r2SCAN gives the (100) face of orthorhombic EuLiO2 (space group Pnma, orthorhombic) (16.9 Å film) a net magnetic moment μ of 1.50 Bohr magnetons per atom.

r2SCAN+D3(BJ) predicts that a two-dimensional (2D) nanosheet of monoclinic Pt3S3Se5V (space group Cm, monoclinic) (2 layers) has a net magnetic moment μ of 0.08 Bohr magnetons per atom.

r2SCAN gives a two-dimensional (2D) nanosheet of monoclinic Cl6Mg2Mn (space group C2/m, monoclinic) (2 layers) a net magnetic moment μ of 0.56 Bohr magnetons per atom.

r2SCAN predicts that the (10-10) surface of CmCl3 (space group P63/m) (19.1 Å film) has a net magnetic moment μ of 1.75 Bohr magnetons per atom.

r2SCAN predicts that a film, in (10-10) orientation, of BaCa3Pd (about 14 Å thick (on the ordered crystal's own axes), with Eu for the outermost Ba) has a net magnetic moment μ of 0.83 Bohr magnetons per atom.

PBEsol predicts that a (110) film of PdNi4 (about 9 Å thick ({100} on the underlying cubic axes), with Fe for the outermost Pd) has a net magnetic moment μ of 0.82 Bohr magnetons per atom.

HSE06 predicts that a film, in (0001) orientation, of CuPt2 (about 13 Å thick, with Ni for the outermost Pt) (remark: doubtful) has a net magnetic moment μ of 0.26 Bohr magnetons per atom.

rVV10 gives monoclinic Mo4ReS9Te (space group Cm, monoclinic) a net magnetic moment μ of 0.03 Bohr magnetons per atom.